Computed values

Pb4AtI7 in Cm, No. 8 by rVV10 -> E_f -0.96 eV per atom
Sn2CN4 in Aea2, No. 41 by r2SCAN -> m_e* 0.54 m0